{"formula": "AuGaTe2", "sg": "Cmmm", "case": "P4/mmm order with 67% unlike pairs", "xc": "DFT-PBEsol", "remark": "doubtful: the k-mesh, or the interpolation on it, may be too coarse", "density of states within about 0.4 eV of the Fermi level [states/eV per atom]": 0.483}
{"formula": "ScAlN2 (scandium aluminum nitride)", "sg": "P3m1, no. 156", "case": "6 GPa", "xc": "GW (G₀W₀@PBE)", "computed band gap [eV]": 4.15}
{"formula": "MoS2 (molybdenum sulfide)", "case": "2D slab, uniaxial strain εyy = -1.6%, y in-plane and ⊥ shortest lattice vector", "xc": "DFT (LDA)", "electron affinity [eV]": 4.12}
{"formula": "WTa5N6 (tungsten tantalum nitride)", "sg": "C2/m, no. 12", "xc": "MACE-MPA-0 (machine-learned potential)", "lowest optical phonon at the zone centre (negative if imaginary) [cm⁻¹]": 87.18}